A calcium-on-zinc substitution in indium gallium zinc oxide (ZnInGaO4) (R3m, rhombohedral) (ordered model, neutral, 1e20 defects/cm³, averaged over directions) was studied in r2SCAN + T-matrix and Boltzmann transport (remark: this method missed its lab check; the real, disordered material conducts heat much less well), where its phonon thermal conductivity at 300 K with the defect's mass mismatch but unchanged force constants equals 24.1 W/mK and its κ_L (300 K, defect IFC perturbation only) equals 21.6 W/mK.
the reaction SiCl2* → SiCl* + Cl* on Si-terminated TiSi(210) (axes b < c < a) was studied in harmonic transition-state theory on r2SCAN+rVV10//rev-vdW-DF2 (remark: the same calculation in rev-vdW-DF2 missed its lab check on barriers), where its log10 of the forward rate constant in s⁻¹ at 200 °C equals 10.4, its log10 of the forward rate constant in s⁻¹ at 300 °C equals 10.8, its log10 of the forward rate constant in s⁻¹ at 400 °C equals 11.1, its common logarithm of the rate constant of the back reaction in s⁻¹ per site, at 300 °C and unit coverages equals 10.8 and its log10 of the reactive sticking probability at 300 °C equals 0.0.
Within r2SCAN+rVV10, H2O2 on clean Co(0001) (coverage 1.19 per nm², reacted: split into 2 × OH (on Co), 1 O-O bond opened) (remark: this method missed its lab check; other products may be lower) is found to have an adsorption energy of the reacted state relative to the gas-phase molecule (negative if exothermic) of -5.20 eV.
the reaction CH2CHC* + O* → CHCHC* + OH* on the Ir(211) surface was studied in rev-vdW-DF2 (remark: this method missed its lab check), where its activation barrier from reactants adsorbed at infinite separation equals 1.60 eV.
Molybdenum in an interstitial position in m-hafnium oxide was studied in DD-RSH-CAM (remark: a lower state may be missing; a further charge may be stable; this method missed its lab check), where its lowest stable charge state equals 0.00 e.
An ordered monolayer of the amine C18H39N (R-NH2 → RNH2*, R = octadecyl) on pristine (001) facet of monoclinic-phase WO3 (3.69 molecules per nm², 2 per cell) was studied in r2SCAN+rVV10 on rev-vdW-DF2 geometries (remark: not checked against measurements), where its ΔE_rxn per molecule (vs uncoated surface + gas, negative if favourable) equals -3.07 eV.
Within rev-vdW-DF2, the splitting of CCHCHCCHC* into CCHCHC* and CHC* on the C54-TiSi2(111) surface with silicon as the outermost layer (remark: the surface itself rearranges) is found to have a TS bond distance of the cleaving C–C bond of 2.07 Å, an imaginary frequency of the transition state (magnitude, rigid slab) of 171 cm⁻¹, a net Bader charge of the adsorbate at the transition state of -4.64 e and a ZPE correction to the forward barrier of -0.12 eV.
Ir on Si's site in α-quartz SiO2 (P3221) (charge -3, spin 1, about C1 symmetry, nucleus: O with 2 Si at 1.61 Å, 3.37 Å from the atom with the most spin) was studied in HSE06 (remark: the ground state is unsure), where its ¹⁷O A-tensor eigenvalue of smallest magnitude equals -3.81 MHz, its ¹⁷O principal hyperfine coupling constant (middle by magnitude) equals -3.83 MHz, its oxygen-17 hyperfine interaction tensor eigenvalue farthest from zero equals -6.16 MHz and its core-polarization contribution to the ¹⁷O isotropic hyperfine coupling constant equals 0.35 MHz.
Within LAK ΔSCF on r2SCAN geometries, an O atom (of a hydroxyl; neighbours Ga at 1.95 Å (which has 4 O), Zn at 2.02 Å (4 O), Zn at 2.25 Å (5 O); H at 0.979 Å; 0.98 Å from the defect) at interstitial H (charge -1; as a hydroxyl; nearest metals Ga at 2.3 Å, Zn at 2.5 Å, Zn at 2.5 Å, Zn at 2.5 Å and Ga at 2.6 Å) in amorphous In-Ga-Zn oxide (In:Ga:Zn = 4:2:3) (remark: a learned potential made the glass; it may ionize in a larger cell; metals trap two of the electrons, and in HSE06 such forms are almost never as stable as charge +1; without the cell's charged background, about 0.2 eV higher per unit of positive charge) is found to have an O 1s core-level shift (CLS) from the mean O binding energy in the pristine film of 2.00 eV.
Within ωB97M-V//ωB97X-D3(BJ), loss of CO from gas-phase MnH(CO)⁺ to form MnH⁺ (remark: not checked against measurements) is found to have a reaction energy for dissociation at 0 K of 0.95 eV.
the gas-phase reaction La(vinyl)Cl2 → LaCl2 + vinyl was studied in ωB97M-V//PBE0-D3(BJ) (remark: not checked against measurements), where its bond dissociation enthalpy (BDE) at 298 K equals 348.4 kJ mol⁻¹, its Gibbs energy change on reaction at 298 K and 1 bar equals 300 kJ mol⁻¹, its Gibbs energy change on reaction at 500 K and 1 bar equals 265 kJ mol⁻¹ and its Gibbs energy change on reaction at 700 K and 1 bar equals 230 kJ mol⁻¹.
the reaction CH3C(O)CHC(O)CHO* + O* → CH3C(O)CHC(O)CO* + OH* on the Cu(111) surface was studied in harmonic transition-state theory on r2SCAN+rVV10//rev-vdW-DF2 (remark: the same calculation in rev-vdW-DF2 missed its lab check on barriers; the barrier may be too low, as DFT didn't follow the whole path), where its log10 of the forward rate constant in s⁻¹ at 200 °C, per site at unit coverages equals 1.8, its log10 of the forward rate constant in s⁻¹ at 300 °C, per site at unit coverages equals 4.1, its log10 of the forward rate constant in s⁻¹ at 400 °C, per site at unit coverages equals 5.7 and its common logarithm of the rate constant of the back reaction in s⁻¹ per site, at 300 °C and unit coverages equals 2.8.
Te on C's site in 3C-SiC (F-43m) (charge +2) was studied in r2SCAN, where its off-center displacement of Te equals 0.00 Å.
Within r2SCAN+rVV10, the reaction AlI2* + F* + HI(g) → AlI3* + HF(g) at a top Al atom (originally bonded to 3 F and 3 O) on fluorinated α-Al2O3(0001), θ(F) = 10.2 nm⁻² (in a rebuilt form of the surface, 1.37 nm² cell) (remark: not checked against measurements; a state may be metastable; the starting site has a lower form; the surface has many rebuilt forms, and lower ones may exist) is found to have a ligand-uptake reaction energy of 1.53 eV.
P at the Ru(0001)/Ta-terminated WC-type TaN(0001) coincidence interface (one solute atom per 1.01 nm², matched at 16:13 surface cells, rotated by 13.9°, TaN strained by 2.2% and 2.2%) was studied in r2SCAN (remark: not checked against measurements; an idealized interface, with no sites tried inside the TaN; the host has moments that may be an artifact; the conductor would break within itself first), where its E_seg^FS, solute from a bulk substitutional site in Ru to the TaN fracture surface (negative = binding) equals -3.18 eV.
the precursor complex for gas-phase conversion of Si(OCH3)3(CH2CH2CH3) and SiH3OH into Si(OCH3)2(OSiH3)(CH2CH2CH3) and CH3OH (singlet; second reactant: a molecular model of a lone silanol, in its smallest model; surface modeled: silica) was studied in ωB97X-D3(BJ), where its distance between the H and O atoms that become bonded in the reaction equals 1.86 Å and its H-O MBO (bond formed on reaction) equals 0.04.
Within RPBE ΔSCF on r2SCAN+rVV10 geometries, a surface O atom (bonded to 3 Ru, and to Mo of the adsorbate; 0.1 Å above the adsorbate-free surface's top heavy atom) beside reacted MoOCl4 (split into Cl3MoO (on O and Ru) and Cl (on Ru)) on Ru(0001), with a quarter layer of O in hcp hollows (2×2) (coverage 0.99 per nm²) (remark: its lab check passed, but had no case like this; other products may be lower) is found to have an O 1s core-electron binding energy (CEBE) from E_F on a scale anchored to one measured line of 530.40 eV.
Within r2SCAN+rVV10, the reaction phenol → C6H5O* + H* (by C-H scission) on clean W(110) (1.13 nm² cell) is found to have a C–H separation at the saddle point for the bond that breaks of 1.66 Å and a lower bound on the imaginary frequency along the reaction coordinate at the transition state of 1153 cm⁻¹.
Within HSE06 on r2SCAN+rVV10 geometries, GaN (wurtzite), Lu content 41.7% of cation sites (stress-free, one quasi-random Ga28Lu20N48 cell, lowest unconstrained path found for polarization reversal in 48 formula units) (remark: not checked against measurements) is found to have an activation barrier for ferroelectric switching of 62.8 meV per formula unit.
the reaction CoCl2* + H* → CoCl* + HCl* on Co/Si-terminated CoSi(100) was studied in r2SCAN+rVV10//rev-vdW-DF2 (remark: the same calculation in rev-vdW-DF2 missed its lab check; the energy of spin polarization is rev-vdW-DF2's; the slab's lower magnetic state isn't used), where its activation barrier from reactants adsorbed at infinite separation equals 1.75 eV.
Within BEEF-vdW on rescaled rev-vdW-DF2 geometries, Mo(111) with one Mo atom 5.2 Å below the surface replaced by P (remark: the same calculation in rev-vdW-DF2 missed its lab check on pure metals) is found to have a substitution energy E_sub with PH3 gas minus 3/2 H2 as the P reservoir and solid Mo as the Mo reservoir of 0.21 eV.
Within r2SCAN, an N atom (bonded to 1 Al at 2.02 Å, 4 Ti at 2.14 to 2.23 Å and 1 Hf at 2.33 Å; bonded to the added Al; in the electrode's outer plane against the amorphous HfO2) at Al on Ti's site (in the electrode's outer plane against the amorphous HfO2) in a stack of HfO2/SiO2 (both amorphous) between (001)-oriented TiN electrodes with O added at an areal density of 1.7 nm⁻² (remark: one small model of the interface) is found to have a ground-state net Bader charge on the nitrogen atom of -1.95 e.
Within ωB97M-V/SMD//B3LYP-D4 with 12 explicit outer waters, [SnF2(OH)4]²⁻ + HF ⇌ [SnF3(OH)3]²⁻ + H2O in water (remark: not checked against measurements, and ωB97M-V/SMD's mean absolute error on binding constants is 1.8 log units) is found to have a log K value for the reaction at 25 °C of 5.7 and a ΔG°_rxn(25 °C) of -32.6 kJ mol⁻¹.
Within PBEsol on r2SCAN geometries, C on B's site at the intrinsic stacking fault on (111) in BN (F-43m) (charge +1) (remark: not checked against measurements) is found to have a dopant segregation energy at the site closest to the fault plane, taken from the side of the polar fault with the lower dopant energy, negative values meaning segregation is favored of 0.051 eV and a dopant segregation energy at the most favorable site near the fault, taken from the side of the polar fault with the lower dopant energy, negative values meaning segregation is favored of -0.025 eV.
Within RPBE, OsSi (Pm-3m) (remark: not checked against measurements) is found to have a combined area of the spin-up and spin-down Fermi surfaces of 20.0 Å⁻², a mean Fermi velocity v_F of 11.9 ×10⁵ m/s and a Fermi-level DOS per atom of 0.148 states/(eV atom).
An yttrium-on-silicon substitution in beta-silicon nitride (charge -2, spin 1/2, about Cs symmetry, nucleus: N with 3 Si at 1.71 to 1.76 Å, 3.25 Å from the atom with the most spin) was studied in HSE06 (remark: this charge is never the stable one), where its l = 1 component of the spin population in the atom's PAW sphere equals 0.024 electrons.
Ta substituting for Ru at the Σ3 (112)[1-10] symmetric tilt grain boundary in CsCl-type RuAl (4.59 solute atoms per nm²) was studied in r2SCAN (remark: the solute changed the boundary's structure), where its minimum Ta-Ru internuclear distance equals 2.51 Å, its minimum Ta-Al internuclear distance equals 2.59 Å, its net atomic charge of the Ta solute from Bader analysis equals 0.48 e and its normal expansion relative to the clean grain boundary equals 0.15 Å.
Within r2SCAN on r2SCAN+rVV10 geometries, a surface Rh atom (bonded to 9 Rh, and to C and Al of the adsorbate; 0.2 Å above the adsorbate-free surface's top heavy atom) beside reacted AlMe2Cl (split into CH3AlCl (on Rh) and CH3 (on Rh)) on clean Rh(111) (coverage 1.01 per nm²) (remark: other products may be lower) is found to have a net Bader charge of the rhodium atom in the ground state of -0.27 e and a Bader charge of Rh with the core hole (hole charge included) of -0.33 e.
the gas-phase ion-pair formation e⁻ + SiH2(py) → SiH(py)⁺ + H⁻ + e⁻ (py: pyridine) was studied in B2GP-PLYP-D3(BJ)//ωB97X-D3(BJ) (remark: not checked against measurements), where its thermochemical threshold at 0 K equals 8.33 eV.
MoF4 adsorbed on Mo/N-terminated β-Mo2N(001) was studied in detailed balance with unit sticking on optB88-vdW//rev-vdW-DF2 (remark: the same calculation in rev-vdW-DF2 missed its lab check on binding energies), where its log10 of the rate constant for desorption in s⁻¹ at 200 °C equals -36.4, its log10 of the rate constant for desorption in s⁻¹ at 300 °C equals -26.6 and its log10 of the rate constant for desorption in s⁻¹ at 400 °C equals -19.7.
the vapor-phase conversion of TiBr4 to Ti(CH3N(CH3)NH)Br3 by protonolysis with (CH3)2NNH2 (byproduct HBr) was studied in transition-state theory with Eckart tunneling on ωB97M-V//ωB97X-D3(BJ) (remark: this method missed its lab check on rates), where its base-10 logarithm of the limiting high-pressure rate constant k_∞ in cm³ molecule⁻¹ s⁻¹ at 100 °C equals -16.3, its base-10 logarithm of the limiting high-pressure rate constant k_∞ in cm³ molecule⁻¹ s⁻¹ at 200 °C equals -16.1, its base-10 logarithm of the limiting high-pressure rate constant k_∞ in cm³ molecule⁻¹ s⁻¹ at 300 °C equals -15.9 and its base-10 logarithm of the limiting high-pressure rate constant k_∞ in cm³ molecule⁻¹ s⁻¹ at 400 °C equals -15.8.
Within HSE06, F interstitial in amorphous In-Ga-O (In:Ga = 1:2) (Fermi level at the conduction band minimum, against ½F2) (remark: a learned potential made the glass; not checked against measurements) is found to have a site-to-site variation (standard deviation) of ΔH_f for the defect with charge -1 of 0.29 eV.